Calculated properties

| Crystal | Space group | Method | Mean Bader basin volume (Sr) [Å³] | Mean Bader basin volume (As) [Å³] | Mean Bader basin volume (Te) [Å³] |
|---|---|---|---|---|---|
| Sr8As5Te | I-4 | r2SCAN+rVV10 | 20.5 | 43.4 | 47.1 |